DFT results

DFT-r2SCAN run on tetragonal intermetallic MgV₄Ru₅ [P4/mmm] finished: density of electronic states at εF = 0.74 per eV per atom